{"compound": "Ru", "space_group": "P63/mmc", "system": "Co solute–vacancy exchange jump into a neighboring Ru site, 2.7 Å jump with fractional vector 1, 1, 0", "method": "r2SCAN + a wind-force scattering model", "remark": "this method missed its lab check; rough, as its electronic state may switch along the path; the functionals differ widely; its sign is often wrong in transition metals", "wind effective charge–resistivity product K for current along the hop direction (negative if the atom is pushed with the electrons) [μΩ-cm]": 36}
{"compound": "AlCu", "space_group": "C2/m", "system": "vacancy-mediated Cu self-diffusion jump, 2.63 Å jump with fractional vector -0.15, 0, -0.47, from the 4i Cu site whose nearest neighbor is Al at 2.38 Å to the 4i Cu site whose nearest neighbor is Al at 2.49 Å, cell with β = 125°", "method": "LAK + a wind-force scattering model", "remark": "the same calculation in r2SCAN missed its lab check", "wind effective charge–resistivity product K for current along the hop direction (negative if the atom is pushed with the electrons) [μΩ-cm]": -84}
{"compound": "ZrSi", "space_group": "Cmcm", "system": "jump of one host Zr atom into a neighboring Zr vacancy, 3.38 Å jump with fractional vector -0.5, -0.21, -0.5", "method": "RPBE + a wind-force scattering model", "remark": "the same calculation in r2SCAN missed its lab check; its sign is often wrong in transition metals", "wind effective charge–resistivity product K for current along the hop direction (negative if the atom is pushed with the electrons) [μΩ-cm]": 162}
{"compound": "Al5W", "space_group": "P6322", "system": "jump of one host Al atom into a neighboring Al vacancy, 2.81 Å jump with fractional vector 0.33, 0.67, 0, from the 2b Al site to the 2d Al site", "method": "PBEsol + a wind-force scattering model", "remark": "the same calculation in r2SCAN missed its lab check; its sign is often wrong in transition metals", "wind effective charge–resistivity product K for current along the hop direction (negative if the atom is pushed with the electrons) [μΩ-cm]": -38}
{"compound": "PdSi", "space_group": "Pnma", "system": "vacancy-mediated Si self-diffusion jump, 3.54 Å jump with fractional vector -0.5, 0, 0.36", "method": "LAK + a wind-force scattering model", "remark": "the same calculation in r2SCAN missed its lab check; its sign is often wrong in transition metals", "wind effective charge–resistivity product K for current along the hop direction (negative if the atom is pushed with the electrons) [μΩ-cm]": -125}
{"compound": "Al3Ni5", "space_group": "Cmmm", "system": "vacancy-mediated Ni self-diffusion jump, 2.64 Å jump with fractional vector 0.03, -0.25, 0.5, from the 4e Ni site to the 4h Ni site, with the a axis shorter than b", "method": "PBEsol + a wind-force scattering model", "remark": "the same calculation in r2SCAN missed its lab check; its sign is often wrong in transition metals", "wind effective charge–resistivity product K for current along the hop direction (negative if the atom is pushed with the electrons) [μΩ-cm]": -52}
{"compound": "ZrSi2", "space_group": "Cmcm", "system": "vacancy-mediated Zr self-diffusion jump, 3.69 Å jump with fractional vector -1, 0, 0", "method": "RPBE + a wind-force scattering model", "remark": "the same calculation in r2SCAN missed its lab check; its sign is often wrong in transition metals", "wind effective charge–resistivity product K for current along the hop direction (negative if the atom is pushed with the electrons) [μΩ-cm]": -218}
{"compound": "TiSi2", "space_group": "Cmcm", "system": "vacancy-mediated Si self-diffusion jump, 2.38 Å jump with fractional vector 0, 0.12, 0.5, from the 4c Si site whose nearest neighbor is Si at 2.38 Å to an equivalent one", "method": "RPBE + a wind-force scattering model", "remark": "the same calculation in r2SCAN missed its lab check; the scattering model may not suit this case; its sign is often wrong in transition metals", "wind effective charge–resistivity product K for current along the hop direction (negative if the atom is pushed with the electrons) [μΩ-cm]": 44}
{"compound": "Pt2Si", "space_group": "I4/mmm", "system": "vacancy-mediated Pt self-diffusion jump, 2.98 Å jump with fractional vector 0, 0, -0.5", "method": "r2SCAN + a wind-force scattering model", "remark": "this method missed its lab check; the scattering model may not suit this case; the calculated sign isn't robust; its sign is often wrong in transition metals; the jump passes through an intermediate minimum", "wind effective charge–resistivity product K for current along the hop direction (negative if the atom is pushed with the electrons) [μΩ-cm]": 15}
{"compound": "Ir", "space_group": "Fm-3m", "system": "jump of one solute Co atom into a neighboring Ir vacancy, 2.72 Å jump with fractional vector 0, 0.5, 0.5", "method": "RPBE + a wind-force scattering model", "remark": "the same calculation in r2SCAN missed its lab check; the saddle point is unconfirmed; its sign is often wrong in transition metals", "wind effective charge–resistivity product K for current along the hop direction (negative if the atom is pushed with the electrons) [μΩ-cm]": 47}
{"compound": "Mo3Al8", "space_group": "C2/m", "system": "vacancy-mediated Al self-diffusion jump, 2.68 Å jump with fractional vector -0.05, -0.5, 0.18, from the 4i Al site whose nearest neighbor is Al at 2.68 Å to the 4i Al site whose nearest neighbor is Al at 2.68 Å, cell with β = 101°", "method": "PBEsol + a wind-force scattering model", "remark": "the same calculation in r2SCAN missed its lab check; the scattering model may not suit this case; may be far off, as the crystal has few carriers; the calculated sign isn't robust; its sign is often wrong in transition metals", "wind effective charge–resistivity product K for current along the hop direction (negative if the atom is pushed with the electrons) [μΩ-cm]": -165}
{"compound": "W", "space_group": "Im-3m", "system": "Fe solute–vacancy exchange jump into a neighboring W site, 2.74 Å jump with fractional vector 0.5, 0.5, 0.5", "method": "PBEsol + a wind-force scattering model", "remark": "the same calculation in r2SCAN missed its lab check; its sign is often wrong in transition metals", "wind effective charge–resistivity product K for current along the hop direction (negative if the atom is pushed with the electrons) [μΩ-cm]": -66}